Sr2AlGe3 (Pnma); DFT (r2SCAN); per-atom electron population of the occupied Al(3p) states 2.0; centre of gravity of the occupied Al 3p states with respect to the Fermi energy -3.95 eV; per-atom electron population of the occupied Ge(4s) states 1.5; centre of gravity of the occupied Ge 4s states with respect to the Fermi energy -8.40 eV; per-atom electron population of the occupied Ge(4p) states 3.4; centre of gravity of the occupied Ge 4p states with respect to the Fermi energy -2.38 eV
GaIn2Ti9 (P4/mmm); DFT (r2SCAN); per-atom electron population of the occupied Ga(4s) states 1.2; centre of gravity of the occupied Ga 4s states with respect to the Fermi energy -6.94 eV; per-atom electron population of the occupied Ga(4p) states 2.9; centre of gravity of the occupied Ga 4p states with respect to the Fermi energy -2.49 eV